cubic Y2O3 (Ia-3), (Al_{Y} + V_{O}) complex, charge 0, on the Y site with 6 O at 2.25 to 2.33 Å; r2SCAN (remark: such values missed their lab check, which had only other elements); initial-state Y 3d binding-energy shift from the perfect crystal (one atom 5.0 Å from the defect's centre): 0.24 eV